Relaxed structures from a DFT study of interstitial Zn at the Ga core of the Lomer edge dislocation in GaP (F-43m)

They can include metastable forms and reference structures, such as a clean host or a free molecule. Learned potentials proposed many of the starting structures, and made any amorphous part.

The defect in the dipole's cell (Ga280P280Zn, charge +2), relaxed in r2SCAN:
561
Lattice="19.1433 -19.3605 -1.9294 19.1434 19.3605 1.9258 0 0 15.4207" pbc="T T T"
Ga 19.153 -17.302 -0.001
P 17.355 -15.864 -0.002
P 21.168 -15.917 -0.001
Ga 19.649 -11.766 -0.001
Ga 23.486 -11.803 0
Ga 15.904 -11.665 -0.001
Ga 12.144 -11.502 -0.001
P 25.494 -10.471 -0.006
P 21.589 -10.388 -0.002
P 14.074 -10.253 -0.001
P 17.815 -10.329 -0.001
P 10.207 -10.247 0
Ga 8.293 -6.408 -0.002
Ga 12.121 -6.408 -0.003
Ga 15.87 -6.299 -0.006
Ga 19.604 -6.228 0
Ga 23.46 -6.217 -0.002
Ga 27.383 -6.134 -0.002
Ga 31.318 -6.134 -0.002
P 10.207 -5.15 0.001
P 6.466 -5.005 -0.008
P 13.947 -5.004 -0.008
P 17.668 -4.846 0.003
P 21.48 -4.835 -0.001
P 25.362 -4.778 -0.002
P 33.339 -4.778 -0.002
P 29.351 -4.664 -0.002
Ga 8.997 -1.155 0.025
Ga 11.417 -1.154 0.025
Ga 5.279 -0.801 0.012
Ga 15.134 -0.8 0.01
Ga 1.439 -0.722 0.002
Ga 18.975 -0.722 0
Ga 22.849 -0.674 -0.002
Ga 35.853 -0.674 -0.003
Ga 26.791 -0.577 -0.002
Ga 31.911 -0.577 -0.003
P 18.773 -18.648 1.926
Ga 17.574 -14.504 1.926
Ga 21.383 -14.549 1.925
P 23.397 -13.201 1.925
P 19.534 -13.134 1.926
P 15.831 -12.988 1.926
Ga 10.207 -8.956 1.925
Ga 14.066 -8.96 1.925
Ga 17.819 -8.988 1.924
Ga 21.6 -9 1.925
Ga 25.491 -9.037 1.925
P 8.274 -7.693 1.926
P 12.14 -7.692 1.926
P 15.941 -7.612 1.923
P 19.693 -7.592 1.926
P 23.537 -7.624 1.925
P 27.42 -7.575 1.925
Ga 10.207 -3.87 1.929
Ga 6.57 -3.707 1.927
Ga 13.843 -3.706 1.926
Ga 17.485 -3.489 1.928
Ga 21.302 -3.459 1.926
Ga 25.234 -3.378 1.925
Ga 33.468 -3.378 1.925
Ga 29.351 -3.229 1.925
P 8.448 -2.418 1.929
P 11.965 -2.417 1.929
P 4.9 -2.134 1.934
P 15.513 -2.133 1.932
P 19.301 -2.07 1.927
P 23.156 -2.037 1.926
P 35.545 -2.037 1.925
P 27.158 -1.931 1.925
P 31.543 -1.931 1.925
Ga 7.83 1.839 1.938
Ga 12.585 1.839 1.938
Ga 3.861 2.014 1.931
Ga 16.554 2.014 1.929
Ga 20.405 2.058 1.926
Ga 24.184 2.119 1.926
Ga 34.518 2.119 1.924
Ga 27.702 2.577 1.925
Ga 31 2.577 1.925
P 10.207 2.953 1.937
P 5.97 3.332 1.93
P 14.444 3.332 1.929
P 18.39 3.444 1.927
P 22.203 3.495 1.926
P 25.761 3.775 1.925
P 32.94 3.776 1.925
P 29.351 4.124 1.925
Ga 8.272 7.406 1.927
Ga 12.142 7.406 1.927
Ga 16.072 7.557 1.928
Ga 19.909 7.593 1.927
Ga 23.654 7.695 1.926
Ga 27.413 7.858 1.925
P 10.207 8.869 1.924
P 14.063 8.889 1.923
P 17.968 8.971 1.927
P 21.743 9.031 1.925
P 25.483 9.107 1.926
Ga 16.097 13.143 1.928
Ga 19.953 13.132 1.928
Ga 23.687 13.061 1.92
P 18.078 14.526 1.927
P 21.889 14.514 1.931
P 23.616 11.748 3.849
Ga 19.153 -17.302 3.852
P 17.355 -15.864 3.853
P 21.168 -15.917 3.852
Ga 19.647 -11.764 3.852
Ga 23.486 -11.803 3.85
Ga 15.903 -11.663 3.853
Ga 12.144 -11.5 3.854
P 25.494 -10.471 3.856
P 21.589 -10.389 3.852
P 14.073 -10.251 3.853
P 17.813 -10.326 3.853
P 10.207 -10.243 3.854
Ga 8.294 -6.405 3.854
Ga 12.12 -6.405 3.854
Ga 15.873 -6.303 3.854
Ga 19.602 -6.225 3.853
Ga 23.46 -6.216 3.852
Ga 27.383 -6.134 3.852
Ga 31.318 -6.134 3.852
P 10.207 -5.149 3.854
P 6.459 -5.014 3.854
P 13.954 -5.013 3.854
P 17.666 -4.844 3.853
P 21.479 -4.834 3.852
P 25.362 -4.778 3.852
P 33.339 -4.778 3.852
P 29.351 -4.664 3.852
Ga 8.996 -1.174 3.854
Ga 11.417 -1.173 3.854
Ga 5.301 -0.79 3.855
Ga 15.113 -0.79 3.853
Ga 1.447 -0.719 3.855
Ga 18.967 -0.719 3.853
Ga 22.845 -0.674 3.853
Ga 35.856 -0.673 3.852
Ga 26.79 -0.577 3.852
Ga 31.912 -0.577 3.852
P 7.409 0.512 3.854
P 13.005 0.513 3.854
P 3.501 0.665 3.855
P 16.913 0.665 3.853
P 20.784 0.712 3.853
P 24.665 0.785 3.853
P 34.036 0.786 3.851
P 28.231 1.296 3.852
P 30.47 1.296 3.852
Ga 10.207 4.456 3.854
Ga 6.138 4.719 3.854
Ga 14.277 4.719 3.854
Ga 18.175 4.812 3.854
Ga 21.984 4.856 3.853
Ga 25.663 5.097 3.853
Ga 33.039 5.097 3.852
Ga 29.351 5.37 3.853
P 8.245 5.957 3.854
P 12.169 5.957 3.854
P 16.161 6.159 3.854
P 20.024 6.226 3.854
P 23.727 6.372 3.853
P 27.42 6.578 3.853
P 31.282 6.579 3.853
Ga 10.207 10.318 3.854
Ga 14.067 10.324 3.854
Ga 17.958 10.36 3.854
Ga 21.738 10.372 3.851
Ga 25.491 10.4 3.852
P 16.02 11.736 3.854
P 12.138 11.785 3.854
P 19.864 11.767 3.854
Ga 18.255 15.901 3.854
Ga 22.072 15.871 3.856
P 20.256 17.291 3.855
P 18.768 -18.648 5.78
Ga 17.572 -14.504 5.779
Ga 21.379 -14.548 5.777
P 23.393 -13.198 5.778
P 19.531 -13.132 5.779
P 15.83 -12.987 5.78
Ga 10.207 -8.956 5.782
Ga 14.066 -8.961 5.782
Ga 17.819 -8.989 5.782
Ga 21.6 -9 5.779
Ga 25.488 -9.031 5.779
P 8.274 -7.693 5.782
P 12.14 -7.693 5.782
P 15.941 -7.613 5.784
P 19.692 -7.593 5.779
P 23.535 -7.621 5.78
P 27.419 -7.573 5.78
Ga 10.207 -3.87 5.78
Ga 6.57 -3.707 5.782
Ga 13.844 -3.706 5.782
Ga 17.485 -3.489 5.778
Ga 21.303 -3.46 5.779
Ga 25.234 -3.378 5.779
Ga 33.468 -3.379 5.779
Ga 29.351 -3.229 5.779
P 8.448 -2.418 5.779
P 11.965 -2.418 5.779
P 4.9 -2.134 5.776
P 15.513 -2.133 5.775
P 19.301 -2.07 5.779
P 23.156 -2.037 5.78
P 35.544 -2.037 5.779
P 27.158 -1.931 5.78
P 31.543 -1.931 5.779
Ga 7.83 1.839 5.77
Ga 12.585 1.839 5.77
Ga 3.861 2.014 5.779
Ga 16.554 2.013 5.777
Ga 20.405 2.058 5.78
Ga 24.184 2.119 5.78
Ga 34.518 2.119 5.779
Ga 27.702 2.577 5.78
Ga 31 2.577 5.78
P 10.207 2.953 5.771
P 5.97 3.332 5.779
P 14.444 3.332 5.778
P 18.39 3.444 5.78
P 22.203 3.495 5.781
P 25.761 3.775 5.78
P 32.94 3.776 5.779
P 29.351 4.124 5.78
Ga 8.272 7.406 5.782
Ga 12.142 7.406 5.781
Ga 16.072 7.557 5.779
Ga 19.911 7.595 5.78
Ga 23.655 7.697 5.78
Ga 27.414 7.86 5.78
P 10.207 8.868 5.785
P 14.063 8.889 5.785
P 17.968 8.971 5.781
P 21.745 9.034 5.78
P 25.484 9.109 5.78
Ga 16.098 13.144 5.781
Ga 19.955 13.135 5.781
Ga 23.684 13.057 5.78
P 18.078 14.526 5.781
P 21.891 14.516 5.781
Ga 19.14 -17.303 7.707
P 17.348 -15.863 7.707
P 21.15 -15.911 7.706
Ga 19.648 -11.767 7.707
Ga 23.486 -11.801 7.705
Ga 15.904 -11.665 7.708
Ga 12.144 -11.502 7.709
P 25.492 -10.466 7.707
P 21.588 -10.388 7.707
P 14.074 -10.253 7.708
P 17.814 -10.329 7.708
P 10.207 -10.247 7.708
Ga 8.293 -6.409 7.711
Ga 12.121 -6.408 7.71
Ga 15.87 -6.299 7.714
Ga 19.604 -6.228 7.706
Ga 23.46 -6.216 7.707
Ga 27.383 -6.133 7.707
Ga 31.318 -6.133 7.707
P 10.207 -5.15 7.707
P 6.466 -5.005 7.716
P 13.947 -5.004 7.716
P 17.668 -4.846 7.704
P 21.479 -4.834 7.707
P 25.362 -4.777 7.707
P 33.339 -4.778 7.707
P 29.351 -4.663 7.707
Ga 8.997 -1.155 7.683
Ga 11.417 -1.154 7.684
Ga 5.279 -0.801 7.698
Ga 15.134 -0.8 7.697
Ga 1.439 -0.722 7.708
Ga 18.975 -0.722 7.706
Ga 22.849 -0.675 7.707
Ga 35.853 -0.674 7.706
Ga 26.791 -0.578 7.707
Ga 31.911 -0.577 7.707
P 7.387 0.505 7.688
P 13.027 0.506 7.689
P 3.49 0.665 7.706
P 16.923 0.665 7.704
P 20.789 0.712 7.707
P 24.667 0.785 7.708
P 34.034 0.786 7.706
P 28.231 1.296 7.707
P 30.47 1.296 7.707
Ga 10.207 4.438 7.657
Ga 6.129 4.722 7.697
Ga 14.285 4.721 7.697
Ga 18.179 4.813 7.705
Ga 21.986 4.856 7.707
Ga 25.663 5.097 7.707
Ga 33.038 5.097 7.706
Ga 29.351 5.37 7.707
P 8.245 5.944 7.721
P 12.169 5.944 7.721
P 16.165 6.162 7.707
P 20.027 6.228 7.707
P 23.728 6.373 7.707
P 27.42 6.579 7.707
P 31.281 6.579 7.706
Ga 10.207 10.322 7.709
Ga 14.07 10.329 7.708
Ga 17.958 10.36 7.708
Ga 21.738 10.371 7.709
Ga 25.491 10.399 7.708
P 16.023 11.739 7.708
P 23.616 11.748 7.711
P 12.139 11.788 7.709
P 19.865 11.767 7.707
Ga 18.255 15.901 7.708
Ga 22.072 15.871 7.706
P 20.256 17.291 7.707
P 18.755 -18.647 9.636
Ga 17.571 -14.505 9.636
Ga 21.377 -14.548 9.635
P 23.389 -13.194 9.635
P 19.53 -13.132 9.636
P 15.83 -12.988 9.636
Ga 10.207 -8.962 9.637
Ga 14.068 -8.964 9.636
Ga 17.822 -8.992 9.636
Ga 21.6 -9 9.635
Ga 25.488 -9.031 9.635
P 8.273 -7.698 9.636
P 12.141 -7.698 9.636
P 15.944 -7.617 9.637
P 19.693 -7.593 9.635
P 23.535 -7.621 9.635
P 27.419 -7.572 9.635
Ga 10.207 -3.892 9.64
Ga 6.568 -3.702 9.648
Ga 13.845 -3.701 9.648
Ga 17.496 -3.5 9.631
Ga 21.306 -3.462 9.635
Ga 25.235 -3.379 9.635
Ga 33.466 -3.379 9.634
Ga 29.351 -3.229 9.635
P 8.471 -2.409 9.615
P 11.942 -2.408 9.616
P 4.888 -2.142 9.623
P 15.525 -2.141 9.623
P 19.305 -2.072 9.634
P 23.159 -2.038 9.635
P 35.542 -2.038 9.634
P 27.159 -1.931 9.635
P 31.542 -1.931 9.634
Ga 7.694 1.815 9.611
Ga 12.717 1.817 9.611
Ga 3.827 2.009 9.632
Ga 16.587 2.009 9.63
Ga 20.417 2.057 9.635
Ga 24.188 2.118 9.635
Ga 34.514 2.119 9.634
Ga 27.703 2.577 9.635
Ga 30.999 2.577 9.635
P 5.919 3.356 9.636
P 14.495 3.355 9.636
P 18.408 3.449 9.635
P 22.21 3.497 9.635
P 25.763 3.776 9.635
P 32.938 3.777 9.634
P 29.351 4.124 9.635
Ga 8.269 7.415 9.638
Ga 12.146 7.416 9.638
Ga 16.072 7.559 9.634
Ga 19.91 7.593 9.635
Ga 23.654 7.695 9.635
Ga 27.413 7.858 9.635
P 10.207 8.872 9.637
P 14.066 8.894 9.635
P 17.969 8.972 9.635
P 21.743 9.031 9.635
P 25.484 9.107 9.635
Ga 16.098 13.144 9.636
Ga 19.953 13.132 9.634
Ga 23.687 13.061 9.64
P 18.078 14.526 9.635
P 21.889 14.513 9.631
P 10.21 2.885 9.722
Ga 19.141 -17.303 11.564
P 17.348 -15.863 11.564
P 21.15 -15.911 11.564
Ga 19.649 -11.767 11.564
Ga 23.486 -11.801 11.565
Ga 15.904 -11.666 11.564
Ga 12.145 -11.503 11.564
P 25.492 -10.466 11.564
P 21.589 -10.388 11.564
P 14.074 -10.254 11.564
P 17.815 -10.33 11.564
P 10.207 -10.248 11.565
Ga 8.291 -6.417 11.565
Ga 12.123 -6.417 11.564
Ga 15.876 -6.304 11.564
Ga 19.605 -6.228 11.563
Ga 23.46 -6.216 11.563
Ga 27.383 -6.133 11.563
Ga 31.318 -6.133 11.563
P 10.207 -5.16 11.564
P 6.462 -5.015 11.565
P 13.951 -5.014 11.564
P 17.669 -4.845 11.564
P 21.48 -4.834 11.563
P 25.362 -4.777 11.563
P 33.339 -4.778 11.563
P 29.351 -4.663 11.563
Ga 8.853 -1.208 11.564
Ga 11.56 -1.205 11.565
Ga 5.192 -0.839 11.565
Ga 15.219 -0.836 11.564
Ga 1.417 -0.726 11.565
Ga 18.996 -0.726 11.564
Ga 22.856 -0.676 11.563
Ga 35.845 -0.676 11.562
Ga 26.793 -0.578 11.563
Ga 31.908 -0.578 11.562
P 7.288 0.517 11.565
P 13.124 0.519 11.564
P 3.457 0.673 11.565
P 16.957 0.673 11.563
P 20.802 0.713 11.563
P 24.672 0.786 11.563
P 34.029 0.786 11.562
Zn 10.199 1.062 11.563
P 28.232 1.296 11.562
P 30.47 1.297 11.562
Ga 10.21 4.476 11.565
Ga 6.129 4.732 11.565
Ga 14.286 4.731 11.564
Ga 18.181 4.812 11.564
Ga 21.987 4.855 11.563
Ga 25.664 5.096 11.563
Ga 33.038 5.096 11.562
Ga 29.351 5.37 11.562
P 8.24 5.962 11.565
P 12.176 5.963 11.564
P 16.169 6.166 11.564
P 20.028 6.228 11.563
P 23.728 6.372 11.563
P 27.42 6.578 11.562
P 31.281 6.578 11.562
Ga 10.207 10.323 11.564
Ga 14.07 10.329 11.564
Ga 17.957 10.359 11.564
Ga 21.735 10.368 11.563
Ga 25.489 10.395 11.563
P 16.022 11.739 11.564
P 23.614 11.743 11.564
P 12.139 11.788 11.564
P 19.864 11.767 11.563
Ga 18.251 15.899 11.563
Ga 22.06 15.859 11.559
P 20.252 17.288 11.561
P 10.21 2.886 13.407
P 18.768 -18.648 13.492
Ga 17.573 -14.504 13.492
Ga 21.38 -14.548 13.494
P 23.393 -13.198 13.492
P 19.532 -13.133 13.492
P 15.83 -12.988 13.492
Ga 10.207 -8.961 13.492
Ga 14.068 -8.964 13.492
Ga 17.822 -8.992 13.492
Ga 21.6 -9 13.492
Ga 25.488 -9.031 13.491
P 8.273 -7.698 13.493
P 12.141 -7.698 13.493
P 15.944 -7.617 13.491
P 19.693 -7.592 13.492
P 23.535 -7.621 13.491
P 27.419 -7.573 13.49
Ga 10.207 -3.892 13.489
Ga 6.568 -3.702 13.481
Ga 13.845 -3.7 13.481
Ga 17.496 -3.5 13.496
Ga 21.306 -3.462 13.492
Ga 25.235 -3.379 13.491
Ga 33.466 -3.379 13.491
Ga 29.351 -3.23 13.491
P 8.471 -2.409 13.514
P 11.942 -2.408 13.514
P 4.888 -2.142 13.507
P 15.525 -2.141 13.505
P 19.305 -2.072 13.493
P 23.159 -2.038 13.492
P 35.542 -2.038 13.49
P 27.159 -1.931 13.491
P 31.542 -1.931 13.49
Ga 7.694 1.814 13.518
Ga 12.715 1.818 13.517
Ga 3.827 2.009 13.498
Ga 16.587 2.009 13.497
Ga 20.417 2.057 13.492
Ga 24.188 2.118 13.491
Ga 34.514 2.119 13.49
Ga 27.703 2.577 13.49
Ga 30.999 2.577 13.49
P 5.919 3.356 13.493
P 14.495 3.355 13.493
P 18.408 3.449 13.493
P 22.21 3.497 13.492
P 25.763 3.776 13.491
P 32.938 3.777 13.49
P 29.351 4.124 13.49
Ga 8.269 7.415 13.491
Ga 12.146 7.415 13.491
Ga 16.072 7.559 13.494
Ga 19.909 7.593 13.492
Ga 23.653 7.694 13.491
Ga 27.413 7.857 13.491
P 10.207 8.873 13.492
P 14.066 8.894 13.493
P 17.969 8.972 13.492
P 21.743 9.031 13.491
P 25.483 9.106 13.491
Ga 16.097 13.144 13.492
Ga 19.952 13.131 13.491
Ga 23.681 13.055 13.491
P 18.077 14.526 13.491
P 21.888 14.514 13.491
P 7.387 0.505 15.441
P 13.027 0.506 15.44
P 3.49 0.665 15.425
P 16.923 0.665 15.423
P 20.789 0.712 15.42
P 24.667 0.785 15.419
P 34.034 0.786 15.418
P 28.231 1.296 15.418
P 30.47 1.296 15.418
Ga 6.13 4.722 15.432
Ga 14.285 4.721 15.432
Ga 18.178 4.812 15.423
Ga 21.985 4.855 15.42
Ga 25.663 5.096 15.419
Ga 33.038 5.096 15.418
Ga 29.351 5.37 15.418
P 8.246 5.944 15.408
P 12.169 5.944 15.408
P 16.165 6.162 15.421
P 20.026 6.227 15.42
P 23.727 6.372 15.419
P 27.42 6.577 15.419
P 31.282 6.578 15.418
Ga 10.207 10.322 15.42
Ga 14.07 10.33 15.42
Ga 17.958 10.36 15.42
Ga 21.735 10.369 15.419
Ga 25.489 10.396 15.418
P 16.022 11.74 15.42
P 23.614 11.743 15.418
P 12.138 11.788 15.42
P 19.864 11.768 15.42
Ga 18.251 15.898 15.42
Ga 22.06 15.859 15.424
P 20.252 17.288 15.421
Ga 10.207 4.438 15.471
